First-principles data

Within PBEsol+DMFT, Fe2PtAu (110) in P4/mmm (3.8-Å-thick slab) is found to have a long-time d-shell moment in the paramagnet (maximum over sites) of 2.862 μ_B and a largest instantaneous d-electron local moment of 2.976 μ_B.

Within PBEsol+DMFT, Cr substituting for Mn in Na2PbMnCl6 in R3 (1 in 4) is found to have a long-time d-shell moment in the paramagnet (maximum over sites) of 4.871 μ_B and a largest instantaneous d-electron local moment of 4.884 μ_B.

Within PBEsol+DMFT, a vanadium atom occupying a Mn lattice site in MnRhCoGa in F-43m (on 1 of 8 sublattice sites) is found to have a long-time d-shell moment in the paramagnet (maximum over sites) of 3.620 μ_B and a largest instantaneous d-electron local moment of 3.773 μ_B.

Within PBEsol+DMFT, Hf2ZrTiN4 in R-3m is found to have a long-time d-shell moment in the paramagnet (maximum over sites) of 0.115 μ_B, a largest instantaneous d-electron local moment of 1.440 μ_B and a quasiparticle mass renormalization of 1.099.

TiMnIrZn (110) in F-43m (4.2-Å-thick slab) was studied in PBEsol+DMFT, where its long-time d-shell moment in the paramagnet (maximum over sites) equals 3.485 μ_B and its largest instantaneous d-electron local moment equals 3.632 μ_B.

ScTi2Co3 in P4/mmm was studied in PBEsol+DMFT, where its long-time d-shell moment in the paramagnet (maximum over sites) equals 0.418 μ_B, its largest instantaneous d-electron local moment equals 1.620 μ_B and its quasiparticle mass renormalization equals 1.611.

Co2Se3 (0001) in R-3c (7.7-Å-thick slab) was studied in PBEsol+DMFT, where its long-time d-shell moment in the paramagnet (maximum over sites) equals 0.086 μ_B, its largest instantaneous d-electron local moment equals 1.353 μ_B and its quasiparticle mass renormalization equals 1.232.

Within PBEsol+DMFT, a 2D form of Co3NiO8 in R-3m (1 ML) is found to have a long-time d-shell moment in the paramagnet (maximum over sites) of 0.780 μ_B, a largest instantaneous d-electron local moment of 1.578 μ_B and a quasiparticle mass renormalization of 2.027.

Within PBEsol+DMFT, an In atom occupying a Mn lattice site in Ca2MnO3 in P-3m1 (on 1 of 4 sublattice sites) is found to have a long-time d-shell moment in the paramagnet (maximum over sites) of 4.877 μ_B and a largest instantaneous d-electron local moment of 4.889 μ_B.

CaNbO3 in R3c was studied in PBEsol+DMFT, where its long-time d-shell moment in the paramagnet (maximum over sites) equals 0.250 μ_B, its largest instantaneous d-electron local moment equals 1.498 μ_B and its quasiparticle mass renormalization equals 1.309.

A Cu atom occupying a Ti lattice site in geikielite (MgTiO3) in R-3 (doped with 12.5% copper) was studied in PBEsol+DMFT, where its long-time d-shell moment in the paramagnet (maximum over sites) equals 0.461 μ_B and its largest instantaneous d-electron local moment equals 0.991 μ_B.

Within PBEsol+DMFT, a neutral vacant Te site (site 3 of 3) in NbW3S5Te3 in P3m1 (supercell of 36 atoms) is found to have a long-time d-shell moment in the paramagnet (maximum over sites) of 0.153 μ_B and a largest instantaneous d-electron local moment of 1.704 μ_B.

Within PBEsol+DMFT, L10 MnPd is found to have a long-time d-shell moment in the paramagnet (maximum over sites) of 3.973 μ_B and a largest instantaneous d-electron local moment of 4.054 μ_B.

Rh5CoAl4 (110) in P4/mmm (4.2-Å-thick slab) was studied in PBEsol+DMFT, where its long-time d-shell moment in the paramagnet (maximum over sites) equals 1.833 μ_B and its largest instantaneous d-electron local moment equals 2.011 μ_B.

Hf6VZn5 (010) in Cmmm (13.9-Å-thick slab) was studied in PBEsol+DMFT, where its long-time d-shell moment in the paramagnet (maximum over sites) equals 0.474 μ_B, its largest instantaneous d-electron local moment equals 1.886 μ_B and its quasiparticle mass renormalization equals 1.084.

MnFe (11-20) in P-6m2 (6.1-Å-thick slab) was studied in PBEsol+DMFT, where its long-time d-shell moment in the paramagnet (maximum over sites) equals 3.191 μ_B and its largest instantaneous d-electron local moment equals 3.451 μ_B.